| Compound | Symmetry | Functional | Remark | ΔH$_{mix}$ relative to MgO (Fm-3m) and CdO (Fm-3m) [meV atom⁻¹] |
|---|---|---|---|---|
| Cd$_{3}$MgO$_{4}$ | Pm-3m | PET-OMat-S (machine-learned potential) | doubtful: the cell and its end members may not have kept one structure | 90.91 |
| CdMg$_{3}$O$_{4}$ | Pm-3m | PBE+D3(BJ) | doubtful: it includes the strain energy of another functional's geometry | 132.5 |